Computed values

An ordered monolayer of the phosphonic acid C12H11O3P (R-PO(OH)2 → RPO3H* + H*, R = biphenyl-4-yl, H* on a surface anion) on unpassivated (10-10) face of wurtzite ZnO was studied in r2SCAN+rVV10 on rev-vdW-DF2 geometries (remark: not checked against measurements; a small difference, which magnifies errors; at one density or more, protons moved, so the layer isn't quite the equation's product), where its reaction energy per added molecule (on going from 2.39 to 2.98 per nm², negative if favourable) equals -4.0 eV and its reaction energy per added molecule (on going from 2.98 to 3.98 per nm², negative if favourable) equals -3.3 eV. An ordered monolayer of the alcohol C18H38O (R-OH → RO* + H*, R = octadecyl, H* on a surface anion) on clean rutile TiO2 (110) surface was studied in optB88-vdW on rev-vdW-DF2 geometries (remark: not checked against measurements; sensitive to the slab's thickness; a small difference, which magnifies errors; at one density or more, protons moved, so the layer isn't quite the equation's product), where its reaction energy per added molecule (on going from 2.61 to 3.49 per nm², negative if favourable) equals -3.7 eV. An ordered monolayer of the carboxylic acid C8H8O2 (R-COOH → RCOO* + ½ H2, R = benzyl) on adsorbate-free Au(111) surface was studied in optB88-vdW on rev-vdW-DF2 geometries (remark: not checked against measurements; without the herringbone reconstruction; a small difference, which magnifies errors), where its reaction energy per added molecule (on going from 3.43 to 3.92 per nm², negative if favourable) equals 0.0 eV and its reaction energy per added molecule (on going from 3.92 to 4.58 per nm², negative if favourable) equals 0.1 eV. Within rev-vdW-DF2, an ordered monolayer of the thiol C6H5F9S (R-SH → RS* + H*, R = 1H,1H,2H,2H-perfluorohexyl, H* on a surface anion) on clean rutile SnO2 (110) surface (remark: not checked against measurements; sensitive to the slab's thickness; a small difference, which magnifies errors) is found to have a reaction energy per added molecule (on going from 1.86 to 2.33 per nm², negative if favourable) of -2.2 eV and a reaction energy per added molecule (on going from 2.33 to 3.11 per nm², negative if favourable) of -1.8 eV.